compound & space group & theory & bulk modulus K [GPa] \\
\hline
Ge2Bi2S5 & P-3m1 & rVV10 & 44 \\